Computed values

According to r2SCAN meta-GGA, cuprous mercuric iodide (Cu₂HgI₄) in P-42m has a theoretical density of 5.89 g/cm3, a signed distance to the hull of all other phases (positive above) of 6 meV per atom and a cohesive energy of the solid of 2.17 eV atom⁻¹. Experimentally, Cu2HgI4 (β, cubic) has a density of 6.102 g/cm³.
According to r2SCAN meta-GGA, LiYSbAs in P4/nmm has a theoretical density of 5.54 g/cm3, a signed distance to the hull of all other phases (positive above) of 127 meV per atom, a cohesive energy of the solid of 3.81 eV atom⁻¹ and a DOS(E_F) of 0.07 per eV per atom.
According to HSE06 hybrid DFT, Te7O12F4 in C2/c has a computed smallest direct gap of 4.41 eV and a computed band-gap energy (incl. SOC) of 4.25 eV.
According to G₀W₀@r²SCAN (with r²SCAN's spin-orbit coupling added), tetragonal bismuthyl iodide has a computed G₀W₀+SOC gap difference E_g(direct) − E_g(fundamental) of 0.06 eV.
According to DFT (PBE), Ba₃Sr₂Ge₃ in Ima2 has an E_form of -0.5 eV atom⁻¹.
At the r2SCAN meta-GGA level, LiGe in I41/a shows a computed band-gap energy of 0.0 eV.
At the r²SCAN+rVV10 level, CaIr₂B₂ in Fddd shows a solar absorptivity of a planar surface of 54 %, an intermediate-to-maximum principal plasma frequency ratio of 0.73 and a volume-normalized absorption cross-section of a small spherical particle in water, averaged over λ = 400–700 nm of 12.2 μm² per μm³.
According to vdW-DF3-opt2, iridium dioxide (IrO₂) in P-3m1 has a theoretical density of 10.56 g/cm3, a signed distance to the hull of all other phases (positive above) of 293 meV per atom and a DOS(E_F) of 0.96 per eV per atom. Experimentally, IrO2 (tetragonal, P42/mnm) has a density of 11.7 g/cm³ (298 K).